First-principles data

compound	symmetry	system	method	surface energy [J/m2]
trigonal FeMo2 (11-20) surface	No. 164	8.7 Å film	PET-OMat-S (machine-learned potential)	2.5